First-principles data

compound & space group & functional & result \\
\hline
BeRh$_{4}$Si$_{2}$ & No. 123 & r2SCAN & real dielectric function ε$_{1}$(633 nm) -3.0; imaginary relative permittivity (2nk) at 633 nm 15 \\
PtCuSbSe$_{3}$ & No. 19 & r2SCAN & effective mass of electrons 0.41 m₀ \\